{"compound": "In2O3 in non-crystalline form", "system": "one He atom, at one cell's bottleneck, in a ring of 3 In and 3 O atoms, centred 1.84 Å from the nearest atom of the undisturbed glass, closest contact He to O 1.99 Å", "method": "r2SCAN+rVV10", "remark": "not checked against measurements; a learned potential made the glass; bonds of the glass change", "E_TS − E_gas for permeation (TS: highest point of the easiest path through the glass, gas: free-gas reference state) [eV]": 1.88, "E_a for diffusion (highest transition state on the easiest route through the glass vs. the most stable site) [eV]": 1.42, "ZPE correction to the activation energy of permeation [eV]": 0.10}
{"compound": "amorphous GeSe2", "system": "one He atom, at one cell's bottleneck, centred 2.58 Å from the nearest atom of the undisturbed glass, closest contact He to Se 2.72 Å", "method": "r2SCAN+rVV10", "remark": "not checked against measurements; a learned potential made the glass", "E_TS − E_gas for permeation (TS: highest point of the easiest path through the glass, gas: free-gas reference state) [eV]": 0.28, "E_a for diffusion (highest transition state on the easiest route through the glass vs. the most stable site) [eV]": 0.31, "ZPE correction to the activation energy of permeation [eV]": 0.04}
{"compound": "La2Si2O7 in non-crystalline form", "system": "one H2 molecule, at one cell's bottleneck, in a ring of 3 La, 1 Si and 4 O atoms, centred 1.73 Å from the nearest atom of the undisturbed glass, closest contact H to O 1.99 Å", "method": "PBE0-D3(BJ) on r2SCAN+rVV10 geometries", "remark": "not checked against measurements; a learned potential made the glass; bonds of the glass change; a lower path may be missing", "E_TS − E_gas for permeation (TS: highest point of the easiest path through the glass, gas: free-gas reference state) [eV]": 0.99, "E_a for diffusion (highest transition state on the easiest route through the glass vs. the most stable site) [eV]": 1.09}
{"compound": "Nb2O5 in non-crystalline form", "system": "one N2 molecule, at one cell's bottleneck, in a ring of 7 Nb and 7 O atoms, centred 1.93 Å from the nearest atom of the undisturbed glass, closest contact N to O 2.31 Å", "method": "rev-vdW-DF2 on r2SCAN+rVV10 geometries", "remark": "not checked against measurements; a learned potential made the glass; bonds of the glass change", "E_TS − E_gas for permeation (TS: highest point of the easiest path through the glass, gas: free-gas reference state) [eV]": 2.03, "E_a for diffusion (highest transition state on the easiest route through the glass vs. the most stable site) [eV]": 2.18}
{"compound": "amorphous ZrSiO4", "system": "one Ne atom, at one cell's bottleneck, in a ring of 2 Zr, 4 Si and 6 O atoms, centred 1.61 Å from the nearest atom of the undisturbed glass, closest contact Ne to O 2.32 Å", "method": "PBE0-D3(BJ) on r2SCAN+rVV10 geometries", "remark": "not checked against measurements; a learned potential made the glass", "E_TS − E_gas for permeation (TS: highest point of the easiest path through the glass, gas: free-gas reference state) [eV]": 1.35, "E_a for diffusion (highest transition state on the easiest route through the glass vs. the most stable site) [eV]": 1.42}
{"compound": "GeS2 in non-crystalline form", "system": "one NH3 molecule, at one cell's bottleneck, in a ring of 11 Ge and 11 S atoms, centred 2.4 Å from the nearest atom of the undisturbed glass, closest contact H to S 2.24 Å", "method": "r2SCAN on r2SCAN+rVV10 geometries", "remark": "not checked against measurements; a learned potential made the glass; the barrier is only a lower bound for its path; a lower path may be missing", "E_TS − E_gas for permeation (TS: highest point of the easiest path through the glass, gas: free-gas reference state) [eV]": 0.61, "E_a for diffusion (highest transition state on the easiest route through the glass vs. the most stable site) [eV]": 2.35}
{"compound": "amorphous SiCN:H with a hydrogen content of 21 at.% (simulation cell Si46N32C26H28)", "system": "one H2O molecule, at one cell's bottleneck, in a ring of 10 Si, 6 C and 4 N atoms, centred 1.71 Å from the nearest atom of the undisturbed glass, closest contact H to H 1.60 Å", "method": "r2SCAN+rVV10", "remark": "not checked against measurements; the glass is a bond-switching model; for the intact gas, which may also react with the glass", "E_TS − E_gas for permeation (TS: highest point of the easiest path through the glass, gas: free-gas reference state) [eV]": -0.04, "E_a for diffusion (highest transition state on the easiest route through the glass vs. the most stable site) [eV]": 1.21, "ZPE correction to the activation energy of permeation [eV]": 0.09}
{"compound": "BSG (Si30B8O72, B:Si = 4:15)", "system": "one NH3 molecule, at one cell's bottleneck, in a ring of 7 Si, 1 B and 8 O atoms, centred 2.19 Å from the nearest atom of the undisturbed glass, closest contact H to O 2.04 Å", "method": "PBE0-D3(BJ) on r2SCAN+rVV10 geometries", "remark": "not checked against measurements; the glass is a bond-switching model; a lower path may be missing", "E_TS − E_gas for permeation (TS: highest point of the easiest path through the glass, gas: free-gas reference state) [eV]": 0.88, "E_a for diffusion (highest transition state on the easiest route through the glass vs. the most stable site) [eV]": 1.95}
{"compound": "SiOₓ (amorphous, x = 1.75, cell formula Si40O70)", "system": "one NH3 molecule", "method": "PBE0-D3(BJ) on r2SCAN+rVV10 geometries", "remark": "not checked against measurements; the glass is a bond-switching model; in some cells a lower path may be missing", "median E_a for permeation (highest transition state on the easiest route through the glass vs. the free gas, n = 5 cells) [eV]": 0.42, "median migration energy E_m of 5 model cells (deepest site to the peak of the lowest-barrier path across the glass) [eV]": 1.07}
{"compound": "GeO2 in non-crystalline form", "system": "one N2 molecule, at one cell's bottleneck, in a ring of 7 Ge and 7 O atoms, centred 2.38 Å from the nearest atom of the undisturbed glass, closest contact N to O 2.70 Å", "method": "rev-vdW-DF2 on r2SCAN+rVV10 geometries", "remark": "not checked against measurements; a learned potential made the glass", "E_TS − E_gas for permeation (TS: highest point of the easiest path through the glass, gas: free-gas reference state) [eV]": 0.58, "E_a for diffusion (highest transition state on the easiest route through the glass vs. the most stable site) [eV]": 0.83}
{"compound": "ordinary-density a-SiO2 constructed with a bond-switching algorithm", "system": "one Xe atom, at one cell's bottleneck, in a ring of 10 Si and 10 O atoms, centred 2.56 Å from the nearest atom of the undisturbed glass, closest contact Xe to O 2.92 Å", "method": "r2SCAN on r2SCAN+rVV10 geometries", "remark": "not checked against measurements; the glass is a bond-switching model", "E_TS − E_gas for permeation (TS: highest point of the easiest path through the glass, gas: free-gas reference state) [eV]": 1.67, "E_a for diffusion (highest transition state on the easiest route through the glass vs. the most stable site) [eV]": 1.59}